Simulation summary

Task: estimate the r2SCAN+rVV10 result for Na2TaNbO6 (space group R3).
Answer: formation enthalpy -2.83 eV/atom